First-principles data

We ran r²SCAN on TiNb5C4 (C2/m) and found that its absorption of a small sphere in water (400 to 700 nm) is 12 μm²/μm³ and its absorption of a small sphere in water (700 to 1350 nm) is 4.4 μm²/μm³.

We ran r²SCAN on monoclinic SnTaO₃ (C2, No. 5) and found that its absorption of a small sphere in water (400 to 700 nm) is 16 μm²/μm³ and its absorption of a small sphere in water (700 to 1350 nm) is 3.9 μm²/μm³.

We ran r²SCAN on tetragonal BaMg₄In₂ (P4₂/mnm, No. 136) and found that its absorption of a small sphere in water (400 to 700 nm) is 15 μm²/μm³ and its absorption of a small sphere in water (700 to 1350 nm) is 4.2 μm²/μm³.

We ran r²SCAN on tetragonal Ni₄Rh (I4/m, No. 87) and found that its absorption of a small sphere in water (400 to 700 nm) is 11 μm²/μm³ and its absorption of a small sphere in water (700 to 1350 nm) is 3.0 μm²/μm³.

When monoclinic IrPdB (P2₁/m, No. 11) is calculated with r²SCAN, the absorption of a small sphere in water (400 to 700 nm) is 17 μm²/μm³ and the absorption of a small sphere in water (700 to 1350 nm) is 5.6 μm²/μm³.

We ran r²SCAN on orthorhombic CuNiAsS₂ (Cmc2₁, No. 36) and found that its absorption of a small sphere in water (400 to 700 nm) is 17 μm²/μm³ and its absorption of a small sphere in water (700 to 1350 nm) is 5.6 μm²/μm³.

When Zr3Pd4P4 (Pm) is calculated with r²SCAN, the absorption of a small sphere in water (400 to 700 nm) is 12 μm²/μm³ and the absorption of a small sphere in water (700 to 1350 nm) is 3.7 μm²/μm³.

When orthorhombic Mg₂HfIr₃ (Cmmm, No. 65) is calculated with r²SCAN, the absorption of a small sphere in water (400 to 700 nm) is 19 μm²/μm³ and the absorption of a small sphere in water (700 to 1350 nm) is 5.7 μm²/μm³.

We ran r²SCAN on tetragonal ordered Ag₂Te₀.₅Se₂.₅ (I4/m, No. 87) and found that its absorption of a small sphere in water (400 to 700 nm) is 22 μm²/μm³ and its absorption of a small sphere in water (700 to 1350 nm) is 7.2 μm²/μm³.

We ran r²SCAN on orthorhombic Sr₂Ca₅Sn₃N₂ (Cmmm, No. 65) and found that its absorption of a small sphere in water (400 to 700 nm) is 13 μm²/μm³ and its absorption of a small sphere in water (700 to 1350 nm) is 3.3 μm²/μm³.

When tetragonal La₂Ni₃PdSi₄ (P4̄m2, No. 115) is calculated with r²SCAN, the absorption of a small sphere in water (400 to 700 nm) is 19 μm²/μm³ and the absorption of a small sphere in water (700 to 1350 nm) is 7.6 μm²/μm³.

When orthorhombic Zr₃Co₃Zn (Cmcm, No. 63) is calculated with r²SCAN, the absorption of a small sphere in water (400 to 700 nm) is 13 μm²/μm³ and the absorption of a small sphere in water (700 to 1350 nm) is 4.0 μm²/μm³.

When rhombohedral La₄N₃S (R3̄m, No. 166) is calculated with r²SCAN, the absorption of a small sphere in water (400 to 700 nm) is 5.3 μm²/μm³ and the absorption of a small sphere in water (700 to 1350 nm) is 19 μm²/μm³.

When Sc4CS2 (Cmmm) is calculated with r²SCAN, the absorption of a small sphere in water (400 to 700 nm) is 20 μm²/μm³ and the absorption of a small sphere in water (700 to 1350 nm) is 12 μm²/μm³.

When hexagonal Ba₂Sr₃Al₅Sn (P6̄m2, No. 187) is calculated with r²SCAN, the absorption of a small sphere in water (400 to 700 nm) is 17 μm²/μm³ and the absorption of a small sphere in water (700 to 1350 nm) is 5.3 μm²/μm³.

We ran r²SCAN on orthorhombic HfZrCuGe₄ (Cmcm, No. 63) and found that its absorption of a small sphere in water (400 to 700 nm) is 11 μm²/μm³ and its absorption of a small sphere in water (700 to 1350 nm) is 4.0 μm²/μm³.

When orthorhombic SrAg₆Al₆ (Immm, No. 71) is calculated with r²SCAN, the absorption of a small sphere in water (400 to 700 nm) is 13 μm²/μm³ and the absorption of a small sphere in water (700 to 1350 nm) is 3.5 μm²/μm³.

When orthorhombic MgZrGe (Pnma, No. 62) is calculated with r²SCAN, the absorption of a small sphere in water (400 to 700 nm) is 12 μm²/μm³ and the absorption of a small sphere in water (700 to 1350 nm) is 5.1 μm²/μm³.

We ran r²SCAN on orthorhombic TiTaMo (Cmcm, No. 63) and found that its absorption of a small sphere in water (400 to 700 nm) is 13 μm²/μm³ and its absorption of a small sphere in water (700 to 1350 nm) is 4.1 μm²/μm³.

We ran r²SCAN on cubic NbMnFe₄ (F4̄3m, No. 216) and found that its absorption of a small sphere in water (400 to 700 nm) is 12 μm²/μm³ and its absorption of a small sphere in water (700 to 1350 nm) is 3.4 μm²/μm³.

When tetragonal Hf₂Ni₂Rh₄B (I4/mmm, No. 139) is calculated with r²SCAN, the absorption of a small sphere in water (400 to 700 nm) is 9.1 μm²/μm³ and the absorption of a small sphere in water (700 to 1350 nm) is 2.9 μm²/μm³.

When tetragonal SrPdSi₃ (I4mm, No. 107) is calculated with r²SCAN, the absorption of a small sphere in water (400 to 700 nm) is 15 μm²/μm³ and the absorption of a small sphere in water (700 to 1350 nm) is 5.9 μm²/μm³.

We ran r²SCAN on hexagonal EuRh₆Si₄ (P6̄m2, No. 187) and found that its absorption of a small sphere in water (400 to 700 nm) is 15 μm²/μm³ and its absorption of a small sphere in water (700 to 1350 nm) is 4.6 μm²/μm³.

When WCrAl (P3m1) is calculated with r²SCAN, the absorption of a small sphere in water (400 to 700 nm) is 9.1 μm²/μm³ and the absorption of a small sphere in water (700 to 1350 nm) is 2.3 μm²/μm³.

We ran r²SCAN on La3Pt7Au2 (R-3m) and found that its absorption of a small sphere in water (400 to 700 nm) is 14 μm²/μm³ and its absorption of a small sphere in water (700 to 1350 nm) is 4.5 μm²/μm³.

We ran r2SCAN+rVV10 on rhombohedral nickel(II) telluride (R3̄m, No. 166) and found that its absorption of a small sphere in water (400 to 700 nm) is 33 μm²/μm³ and its absorption of a small sphere in water (700 to 1350 nm) is 5.8 μm²/μm³.

When tetragonal Zr₂Ti₂GeSi (P4mm, No. 99) is calculated with r²SCAN, the absorption of a small sphere in water (400 to 700 nm) is 13 μm²/μm³ and the absorption of a small sphere in water (700 to 1350 nm) is 4.9 μm²/μm³.

We ran r²SCAN on Ca2Zn4Ga3Al (P-4m2) and found that its absorption of a small sphere in water (400 to 700 nm) is 14 μm²/μm³ and its absorption of a small sphere in water (700 to 1350 nm) is 7.7 μm²/μm³.

We ran r²SCAN on monoclinic La₂AgGa₂ (C2/m, No. 12) and found that its absorption of a small sphere in water (400 to 700 nm) is 20 μm²/μm³ and its absorption of a small sphere in water (700 to 1350 nm) is 5.8 μm²/μm³.

When tetragonal Ca₂Ni₄Ge₃P (P4̄m2, No. 115) is calculated with r²SCAN, the absorption of a small sphere in water (400 to 700 nm) is 28 μm²/μm³ and the absorption of a small sphere in water (700 to 1350 nm) is 5.4 μm²/μm³.

We ran r²SCAN on orthorhombic ordered Ta₀.₅Nb₀.₅ (Cmmm, No. 65) and found that its absorption of a small sphere in water (400 to 700 nm) is 16 μm²/μm³ and its absorption of a small sphere in water (700 to 1350 nm) is 4.3 μm²/μm³.

We ran r²SCAN on tetragonal Pt₂Cu₉Au (P4/mmm, No. 123) and found that its absorption of a small sphere in water (400 to 700 nm) is 19 μm²/μm³ and its absorption of a small sphere in water (700 to 1350 nm) is 3.9 μm²/μm³.